Calculated properties

When the aqueous cleavage of the Ge-Si bond of GeH2-Si on an edge of a ten-atom cage cut from silicon and capped with H, as on a (100) face, with Si elsewhere (a cluster model of SiGe) by OH⁻ (reactants plus 3 explicit H2O, etchant conc. 1 M, direct non-adduct route) is calculated with LC-ωPBE-D3(BJ)/SMD//B3LYP-D4 (remark: this method missed its lab check), the Gibbs energy of the reactant complex relative to the separated reactants (25 °C) is 30.9 kJ/mol, the Gibbs energy of the intermediate relative to the separated reactants (with the bond broken and a new group on the center, 25 °C) is 104.2 kJ/mol, the Gibbs energy of the second transition state relative to the separated reactants (H transfer, 25 °C) is 131.5 kJ/mol and the Gibbs energy of the product complex relative to the separated reactants (25 °C) is 56.7 kJ/mol.
We ran RPBE ΔSCF on r²SCAN+rVV10 geometries on an O atom (in C3CoNO4; bonded to C and Co) of reacted Co(CO)3(NO) (split into C2CoNO3 (on Ir) and CO (on Ir and O)) on Ir(111)-(2×2)-O (θ = 1/4, fcc sites) (adsorbed at a surface density of 0.98 × 10¹⁴ per cm²) (remark: not checked against measurements; other products may be lower) and found that its core-level O 1s binding-energy shift (relative to O bonded to C in gaseous Co(CO)3(NO), after adding the adsorbate-free surface's work function) is -3.61 eV.
We ran TASK on O interstitial near SiO₂ on both polar faces of Al₀.₂₅Ga₀.₇₅N (0.4 Å into the amorphous SiO2 from interface 2, the N face, (000-1), of Al0.25Ga0.75N against SiO2, bonded to 1 N + 1 Si at charge +1, bonded to 1 Al + 1 Ga + 1 Si at charge -2) (remark: one site in one model; not converged with the cell's size; the same calculation in HSE06 missed its lab check) and found that its transition level above valence band of Al0.25Ga0.75N (0/-2) is 2.21 eV.
We ran HSE on an O vacancy near the interface of SiO2 on the polar faces of 4H-SiC (model 3) (2.7 Å into the amorphous SiO2 from interface 1, the Si face, (0001), of 4H-SiC against SiO2, at a site bonded to 2 Si) (remark: one site in one model; a metastable level; this method missed its lab check) and found that its transition level above valence band of 4H-SiC (+2/+1) is 1.26 eV, its transition level below conduction band of 4H-SiC (+2/+1) is 1.87 eV, its transition level above valence band of amorphous SiO2 (+2/+1) is 3.86 eV, its transition level below conduction band of amorphous SiO2 (+2/+1) is 3.61 eV, its transition level above valence band of 4H-SiC (+1/0) is 0.07 eV and its transition level below conduction band of 4H-SiC (+1/0) is 3.06 eV.